## Nb2Sn2S7Se in P3m1, neutral sulfur on the tin site (site 2 of 2), 36-atom supercell, elemental reference states
vdW-DF2 results
remark: doubtful: it includes the strain energy of another functional's geometry
formation energy: 1.41 eV

## Sc6SiAs2Se3 in C2/m, neutral arsenic vacancy, 36-atom supercell, elemental reference states
DFT-HSE06 results
remark: doubtful: it includes the strain energy of another functional's geometry
formation energy: 3.92 eV

## intermetallic Rh2ZnSn4 in R-3m, neutral tin on the zinc site, 28-atom supercell, elemental reference states
optPBE-vdW results
remark: doubtful: it includes the strain energy of another functional's geometry
formation energy: 0.52 eV

## Co3Pd in P4/mmm, neutral O interstitial, 32-atom cell, Co-rich
BEEF-vdW results
remark: doubtful: it includes the strain energy of another functional's geometry
formation energy: 2.33 eV